tetragonal SnTa2Ti (P4/mmm) by r²SCAN -> Bader partial charge averaged over Ti sites 1.07 e, Bader partial charge averaged over Ta sites -0.01 e, Bader partial charge averaged over Sn sites -1.04 e
monoclinic C7H7NO5 (P21/c) by r2SCAN+rVV10 shifted to the HSE06 gap -> refractive index at 589 nm in a direction 17° from the a axis 1.62, index of refraction for b-polarized light (589 nm) 1.67, refractive index n for 589 nm light polarised at 18° to the c axis 1.76
Zr2Rh2Ga3 (C2/m) by r²SCAN -> plasma frequency 4.14 eV, Fermi-surface rms average of vF 4.74 ×10⁵ m/s, resistivity–mean free path product (ρλ) 15.3 ×10⁻¹⁶ Ω m², smallest principal plasma frequency 2.67 eV, maximum plasma energy ħω_p 4.74 eV, figure of merit ρλ along the optimal transport axis 11.2 ×10⁻¹⁶ Ω m²
rhombohedral MoSc3Na4O8 (R-3m) by r2SCAN+U shifted to the HSE06 gap -> ordinary refractive index at 589 nm 2.08, index of refraction along c at a wavelength of 589 nm 1.92
PdAu2Al6 (Immm) by r²SCAN -> plasma frequency 7.47 eV, Fermi-surface rms average of vF 10.9 ×10⁵ m/s, resistivity–mean free path product (ρλ) 10.0 ×10⁻¹⁶ Ω m², smallest principal plasma frequency 7.19 eV, maximum plasma energy ħω_p 7.75 eV, figure of merit ρλ along the optimal transport axis 9.32 ×10⁻¹⁶ Ω m²
tetragonal SnIn5Mg8 (I-4) by r²SCAN -> zz component of the Sn electric-field-gradient tensor in its principal axis system 19.4 ×10²¹ V/m², (Vxx − Vyy)/Vzz at the Sn site 0.00
Sm5Rh4 (Pnma) by r²SCAN -> shortest Rh–Rh distance 2.68 angstrom, shortest Sm–Rh distance 2.75 angstrom
rhombohedral ZnB9N (R-3m) by GW (G0W0 from r2SCAN) -> calculated smallest direct gap 2.18 eV, renormalisation factor Z at the valence-band maximum 0.80, renormalisation factor Z at the conduction-band minimum 0.81, calculated band gap with SOC 1.38 eV, calculated Eg^dir (with SOC) 2.18 eV
hexagonal ordered Ba0.5Sr0.5GaGe (P63/mmc) by r²SCAN -> interband ε2 at 3 eV 14, interband ε2 at 5 eV 6.4
tetragonal GaZn2Rh4Zr (P4/mmm) by r²SCAN -> interband ε2 at 0.5 eV 25, interband ε2 at 0.75 eV 26, interband ε2 at 1 eV 23, interband ε2 at 1.25 eV 24, interband ε2 at 1.5 eV 24, interband ε2 at 2 eV 20
trigonal NpInLiBr6 (P-31c), 237Np Mössbauer effect by r²SCAN -> Np Mössbauer isomer shift with respect to NpAl2 -1 mm/s
tetragonal Zr2Ba3Se7 (I4/mmm) by r2SCAN+rVV10 shifted to the HSE06 gap -> ordinary refractive index at 589 nm 3.46, index of refraction along c at a wavelength of 589 nm 3.59
C17H17NO4Zn (C2) by r2SCAN+rVV10 -> electron effective mass along c 2.1 m_0, effective electron mass in the b direction 2.1 m_0
antiperovskite AlLu3C by r²SCAN -> shortest Lu–C distance 2.36 angstrom, shortest Lu–Al distance 3.34 angstrom
triclinic C23H16S (P-1) by r2SCAN+rVV10 shifted to the HSE06 gap -> photon energy at which the direct absorption coefficient reaches 1 μm⁻¹ 3.04 eV, calculated excess of the optical onset over the energy gap 0.00 eV, photon energy at which the direct absorption coefficient reaches 10 μm⁻¹ 3.17 eV, α_direct at λ = 589 nm 0.00 per μm, ideal solar cell efficiency for a 0.5 μm thick absorber with direct absorption only 4.1 %
hexagonal OsCs3N3 (P63/m) by r2SCAN+rVV10 -> mn* parallel to the (001) plane 5.3 m_0, electron effective mass along c 3.2 m_0
monoclinic PtCoGe2 (P21/m) by r²SCAN -> C46 -16.8 GPa
trigonal ordered Ba0.5Sr0.5AuBi (P-3m1) by r2SCAN+rVV10 (remark: metallic, and in good metals electrons carry most of the heat) -> ratio of bulk to shear moduli (K/G) 1.82, P-wave velocity VP 2.99 km s⁻¹, transverse sound velocity 1.68 km s⁻¹, average elastic wave velocity vm 1.87 km s⁻¹, Debye temperature TD 178 K, κ_min 0.36 W/m-K
triclinic WSe4Cl (P-1) by r2SCAN+rVV10 -> energy above the ground-state hull 32 meV/atom, crystal binding energy relative to isolated atoms 3.86 eV per atom, density ρ 6.13 g/cm3, formation energy E_f calculated with spin–orbit coupling (SOC) -0.429 eV per atom
tetragonal GaZn2Ni5B2 (P4/mbm) by r²SCAN -> Ni 3d electron count per atom (filled states) 8.9, barycentre of the filled part of the Ni 3d band referenced to the Fermi energy -2.49 eV, Zn 3d electron count per atom (filled states) 10, barycentre of the filled part of the Zn 3d band referenced to the Fermi energy -7.68 eV, Ga 4s electron count per atom (filled states) 1.2, barycentre of the filled part of the Ga 4s band referenced to the Fermi energy -7.79 eV
TaW3Mo8 (Cmmm) by r²SCAN -> shortest Mo–Mo distance 2.72 angstrom, shortest W–Mo distance 2.72 angstrom, shortest Ta–Mo distance 2.76 angstrom
rhombohedral ordered Hg0.25Zn0.75CO3 (R32) by r²SCAN -> shortest C–O distance 1.28 angstrom, shortest Zn–O distance 2.04 angstrom, shortest Hg–O distance 2.39 angstrom
orthorhombic Al5PtNiSr (Imm2) by r²SCAN -> cell volume per atom 18 Å3/atom
tetragonal Al4RuNi3 (P4/mmm) by r²SCAN -> Fermi-level DOS projected onto Ni 3d orbitals (per eV per Ni atom) 0.50, Fermi-level DOS projected onto Ru 4d orbitals (per eV per Ru atom) 0.53, Fermi-level DOS projected onto Al 3p orbitals (per eV per Al atom) 0.22
tetragonal MnB (I41/amd) by r²SCAN -> plasma frequency 3.37 eV, Fermi-surface rms average of vF 3.63 ×10⁵ m/s, resistivity–mean free path product (ρλ) 16.3 ×10⁻¹⁶ Ω m², smallest principal plasma frequency 3.01 eV, maximum plasma energy ħω_p 3.54 eV, figure of merit ρλ along the optimal transport axis 14.8 ×10⁻¹⁶ Ω m²
ScCu2Ga (P63/mmc) by r²SCAN -> zz component of the Sc electric-field-gradient tensor in its principal axis system -1.20 ×10²¹ V/m², (Vxx − Vyy)/Vzz at the Sc site 0.00, Sc quadrupolar coupling constant CQ (absolute value) 6.40 MHz, frequency of the uppermost Sc NQR line 1.37 MHz, zz component of the Cu electric-field-gradient tensor in its principal axis system -0.85 ×10²¹ V/m², (Vxx − Vyy)/Vzz at the Cu site 0.00
monoclinic GaFeKF6 (C2/c) by r2SCAN+U -> electron effective mass mn* (density of states) 0.38 m_0, conduction-band effective DOS at 300 K 5.9e+18 cm^-3, energy offset of the next same-spin conduction band 0.76 eV, energy distance to the bottom of the conduction band of opposite spin 0.12 eV, hole density-of-states effective mass 27 m_0, effective density of states at the valence band edge at 300 K 3.6e+21 cm^-3
tetragonal Pt5HfMg4 (P4/mmm) by r²SCAN -> ρλ figure of merit along the worst transport axis 14.1 ×10⁻¹⁶ Ω m²
Na2CdGe2Se6 (Cc) by r2SCAN+rVV10 -> electron effective mass 0.61 m_0
Cu2Fe5(PO4)6 (P-1) by r2SCAN+U -> elastic shear modulus 60.9 GPa, Young's modulus 156 GPa, Poisson's ratio (μ) 0.28, density ρ 3.96 g/cm3, bulk modulus 116 GPa, Ranganathan–Ostoja-Starzewski anisotropy index 0.41
monoclinic MgZr4P6O24 (Pc) by r²SCAN -> Zr 4d electron count per atom (filled states) 1.7, VBM-referenced center of mass of the occupied Zr 4d partial DOS -3.84 eV, P 3p electron count per atom (filled states) 1.0, VBM-referenced center of mass of the occupied P 3p partial DOS -5.01 eV, O 2p electron count per atom (filled states) 5.0, VBM-referenced center of mass of the occupied O 2p partial DOS -2.70 eV
triclinic C20H14CuN10O14S4 (P-1) by r2SCAN with spin–orbit coupling -> orbital moment of Cu with magnetisation in the [−0.04 −0.55 1] direction 0.024 μ_B, orbital moment of Cu with magnetisation in the [1 −0.18 0.15] direction 0.025 μ_B